Computed values

r2SCAN predicts that Gd2Zn2O5 in Pca21 has an energy of formation of -2.71 eV/atom. r2SCAN+rVV10 predicts that triclinic TiGaYS5 in P-1 (no spin) has an energy of formation of -1.48 eV/atom. r2SCAN gives rhombohedral Sr3N2 in R-3c an energy of formation of -0.65 eV/atom. When Sr3N2 (phase not stated) is measured, the formation enthalpy is -92 kcal/mol (298 K). r2SCAN+rVV10 predicts that monoclinic Zn2CdTeSe2 in Cc has an energy of formation of -0.68 eV/atom. r2SCAN+rVV10 gives monoclinic ScCaRbS3 in P2_1/m an energy of formation of -2.09 eV/atom. r2SCAN gives Sr3LaWN5 in P21/c an energy of formation of -1.20 eV/atom. r2SCAN predicts that orthorhombic Au4Ag2Ra in Pmc2_1 has an energy of formation of -0.35 eV/atom. r2SCAN predicts that NaAuHfO3 in C2/m has an energy of formation of -2.36 eV/atom. r2SCAN gives CoGa6O in P-1 an energy of formation of -0.46 eV/atom. r2SCAN+rVV10 predicts that monoclinic La4AsO2 in C2/m has an energy of formation of -2.16 eV/atom. r2SCAN+rVV10 gives In4SnTe3 in I4/mcm an energy of formation of -0.22 eV/atom. r2SCAN predicts that orthorhombic AlMnB in Cmcm has an energy of formation of -0.30 eV/atom. r2SCAN predicts that tetragonal TaIrO4 in I4_1md has an energy of formation of -2.06 eV/atom. r2SCAN gives Li5Fe4Co2As6 in Pmm2 an energy of formation of -0.36 eV/atom. r2SCAN gives Cs2NiO3 in Cmce an energy of formation of -1.22 eV/atom. r2SCAN+rVV10 gives orthorhombic Rb2NH2Cl in Pmmn an energy of formation of -1.03 eV/atom. r2SCAN gives monoclinic Cu5Sc3 in P2_1 (no spin) an energy of formation of -0.21 eV/atom. r2SCAN+rVV10 predicts that monoclinic Nb2TiO7 in C2/c (no spin) has an energy of formation of -3.05 eV/atom. r2SCAN+rVV10 predicts that rhombohedral MgCN2 in R-3m (no spin) has an energy of formation of -0.80 eV/atom. Experimentally, MgCN2 (R-3m) has a formation enthalpy of -61 kcal/mol (298 K). r2SCAN gives orthorhombic Bi2TlRb2F10 in Pmmm an energy of formation of -2.59 eV/atom. r2SCAN gives triclinic Nb2RuO5 in P-1 an energy of formation of -2.46 eV/atom. r2SCAN predicts that trigonal Sn2WTi in P3m1 has an energy of formation of -0.07 eV/atom. r2SCAN predicts that trigonal PbGe2O6 in P321 has an energy of formation of -1.52 eV/atom. r2SCAN predicts that Rb3AgO(NO3)F in P-62m (no spin) has an energy of formation of -1.30 eV/atom.